First-principles data

trigonal Ga1 Sc3 Zn2 (space group #164)
functional: HSE12s
near-Fermi-level density of states (DOS, window half-width ≈ 0.2 eV): 0.520 states/eV per atom

tetragonal Bi1 Ge2 Hf1 O8 (space group #119)
functional: r2SCAN
formation energy per atom: -2.07 eV/atom